{"formula": "(CH3)2NNH2 on the (111) surface of rhodium precovered with 3.0 CH2CHCH2 species per nm²", "case": "1.01 nm² cell", "xc": "rev-vdW-DF2", "shortest interfacial N–Rh bond, adsorbate N to surface Rh [Å]": 2.12, "d_max(C-N) within the adsorbate [Å]": 1.48, "intra-adsorbate N–N bond length [Å]": 1.48}